Simulation summary

tetragonal NaSnP (space group P4/nmm) by r2SCAN => E_f -0.08 eV per atom
orthorhombic Ba2YNi4O8 (space group Cmmm) by PBE => E_f -1.74 eV per atom
GeHfCSn (space group P3m1) by PBEsol => E_f 0.18 eV per atom
orthorhombic Cs2Se (space group Fdd2) by WC (remark: doubtful: it includes the strain energy of another functional's geometry) => E_f -1.03 eV per atom